Within LAK, YZnAl (P6_3/mmc) (at the r2SCAN equilibrium geometry) is found to have a Sharvin conductance per unit area through the (0001) plane of 0.366 ×10¹⁵ S/m², a Sharvin conductance per unit area through the (10-10) plane of 0.468 ×10¹⁵ S/m², a Sharvin conductance per unit area through the (11-20) plane of 0.485 ×10¹⁵ S/m² and a Sharvin conductance per unit area through the (10-11) plane of 0.476 ×10¹⁵ S/m².

Within DD-r2SCAN, Co substituting for Si (Co_Si) in zinc-blende SiGe (chemically ordered alloy, total spin moment of 1 μ_B in the 0 charge state and 2 μ_B in the -1 charge state) (remark: may be a broken-symmetry spin state) is found to have a (0/−) level relative to the valence band maximum of 0.35 eV and a (0/−) level's depth below the conduction band minimum of 0.75 eV.

A C atom (bonded to 2 H, O and C) of intact adsorbed EtOH on amorphous HfO2 surface at a coverage of 6.7 OH per nm² (areal coverage of 0.84 per square nanometer) was studied in HSE06 ΔSCF on r2SCAN+rVV10 geometries (remark: not checked against measurements; one small patch, and a learned potential made the glass), where its core-level C 1s binding-energy shift (relative to C bonded to 2 H, O and C in gaseous EtOH) equals -0.89 eV.

Within ωB97X-D3(BJ), gaseous ZrCl3(NHtBu)⁻ (doublet, anion of: (tert-butylamido)trichlorozirconium) is found to have an energy of zero-point vibrations of 3.829 eV.

the gas-phase bond fission of SiH2Br2 yielding SiHBr2 + H was studied in PBE0-D3(BJ)//ωB97X-D3(BJ) (remark: not checked against measurements), where its 0 K bond dissociation energy equals 3.58 eV.

the pre-reactive complex for the oxidative addition reaction RhCl(CO) + CH4 → RhH(CH3)Cl(CO) in the gas phase (2S+1 = 3) was studied in ωB97M-V//ωB97X-D3(BJ) (remark: not checked against measurements; a structure keeps a stray imaginary mode), where its ΔH(298 K) relative to separated reactants equals -10.7 kJ/mol.

Within B3LYP-D4/C-PCM, the intermediate in the aqueous cleavage of the Si-O bond of Si(OSiH3)2(CH3)-OSiH3 (a cluster model of a low-k organosilicate) by NH2OH (by its O) (3 further explicit waters, etchant at 1 mol/L, associative path; at this point: adduct) is found to have a Si–O_LG distance (LG: leaving group) of 1.689 Å.

gaseous SiH3SiH2Cl was studied in ωB97X-D3(BJ), where its μ_tot equals 1.44 D.

Within PBE0-D3(BJ)//ωB97X-D3(BJ), gaseous GaH3(AsH3) (name: (arsine)trihydridogallium) (remark: not checked against measurements) is found to have a vertical IP of 10.07 eV, an adiabatic ionization energy of 9.02 eV, an EA_ad (anion is a loosely bound fragment complex) of 0.57 eV and a VDE of the anionic complex of weakly interacting fragments of 2.55 eV.

Within ωB97X-D3(BJ), the association complex formed by Nb(CH3)3Cl2 and AlH3 in the gas phase before they exchange ligands to yield NbH(CH3)3Cl and AlH2Cl (multiplicity = 1) is found to have an Al-Cl bond distance (bond that forms during the reaction) of 3.39 Å and a MBO of the Al–Cl bond that forms in the reaction of 0.00.

Within hybrid DFT (HSE06), diffusion of interstitial Zn in sinoite (disilicon dinitride oxide) (path: the lowest for long-range travel along one line, charge 0) (remark: not checked against measurements) is found to have a migration energy barrier of 0.48 eV, a migration volume (positive if pressure raises the barrier) of 1.1 Å3, a slope of migration energy vs. tensile biaxial strain in the (001) plane of -58 meV/% and a strain derivative of the migration barrier for uniaxial stress along [100] (tensile strain positive) of -1 meV/%.

Within DFT (r2SCAN), an O atom (bonded to 1 In and 2 Ga; 3.47 Å from the defect) at an O vacancy (charge +2; the missing O was bonded to 2 In and 1 Zn; nearest metals Zn at 2.0 Å, In at 2.3 Å, In at 2.6 Å, Ga at 3.2 Å and Zn at 3.3 Å) in amorphous oxide with a metal composition of In:Ga:Zn = 3:1:2 (remark: not checked against measurements; a learned potential made the glass; without the cell's charged background, about 0.2 eV higher per unit of positive charge; with the core hole its sign may differ) is found to have an initial-state O 1s core-level shift (CLS) from the mean O binding energy in the defect-free film of 0.52 eV and an initial-state contribution to the O 1s binding energy shift, referenced to the same atom with no defect present of 0.05 eV.

Within DFT (r2SCAN), LuNiGa4 (Cmcm) (geometry optimized at the r²SCAN level, axis convention a < c < b) is found to have a product of bulk resistivity and electron mean free path for current along a, with constant mean free path of 11.8 ×10⁻¹⁶ Ω m², a b-axis ρ₀λ figure of merit in the constant-mean-free-path approximation of 26.2 ×10⁻¹⁶ Ω m², a (ρ₀λ)_c, constant mean free path of 14.8 ×10⁻¹⁶ Ω m² and a resistivity × mean free path (constant MFP, based on direction-averaged conductivity) of 15.8 ×10⁻¹⁶ Ω m².

Nb substituting for Ga (Nb_Ga) in IGZO (R3m) (ordered structure, charge state +2, phonon-carrier scattering neglected, defect concentration 1×10²⁰ cm⁻³, directionally averaged) was studied in PBEsol (partly with r2SCAN force constants) + T-matrix and Boltzmann transport (remark: the same calculation in r2SCAN missed its lab check on dopants that give free carriers; the defect's scattering is probably a little low; the real, disordered material conducts heat much less well; probably a little high, from the phonon mesh), where its κ_L reduction at room temperature equals 11 % and its excess thermal resistivity at room temperature equals 5.1 m K/kW.

Within hybrid DFT (HSE06), a Si dangling bond (backed by three Si, a centre of the Pb family) near the interface of Si2N2O/Si(001) (0.8 Å into the Si from interface 1, total charge 0, reaction: Si• + HF → Si-F + H) (remark: one path at one site in one model; the released atom ends up bonded, not free; an end point may not be fully relaxed; not checked against measurements) is found to have a backward barrier of 1.83 eV.

the WS2(1L)/Al2Se3(1L) stack (polar Al2Se3, α-In2Se3 prototype) (cells: 2×2 on √3×√3, twist: 30°, polar layer: strained to match, dipole away from WS2, sixfold side at the interface) was studied in rev-vdW-DF2 (remark: not checked against measurements), where its binding energy between the layers equals 16.66 meV/Å^2, its interlayer separation measured between the facing planes of atoms equals 3.400 Å and its electrostatic potential step ΔV (upper minus lower vacuum) equals -1.855 V.